We ran DFT (PBEsol) on Rb2CaThO4 (P2/m) (+3.6% biaxial strain in the (010) plane) and found that its lowest optical phonon at the zone centre (negative if imaginary) is 28.49 cm⁻¹, its mean electronic relative permittivity is 3.572 and its long-wavelength refractive index (mean over directions) is 1.890.
When CaLaMg4 (Immm) is calculated with HSE06 hybrid DFT (remark: without LO-TO splitting), the highest zone-center phonon frequency is 236 cm⁻¹.
We ran PET-OMat-S (machine-learned potential) on YAuSe2 (R-3m) and found that its elastic constant C44 is 2.40 GPa and its Poisson's ratio (Hill average) is 0.415.
We ran PET-MAD-S 1.6 (machine-learned potential) on Ag2AlAsS4 (P1) and found that its shear modulus (Hill average) is 13.01 GPa, its Young's modulus (Hill average) is 35.23 GPa, its Poisson's ratio (Hill average) is 0.353, its longitudinal speed of sound in a polycrystal is 3.698 km/s, its transverse speed of sound in a polycrystal is 1.760 km/s and its elastic Debye temperature is 210.3 K.